rhombohedral PtNiCu₃ (R3m, no. 160), +3% biaxial strain parallel to (0001), zero out-of-plane strain by PBEsol → density of states within about 0.2 eV of the Fermi level 0.840 states/eV per atom, spin polarisation near the Fermi level -47.28 %, largest spin moment on one atom 0.463 μB, energy relative to the unstrained cell 30.38 meV/atom, mean in-plane stress, positive in tension 12.18 GPa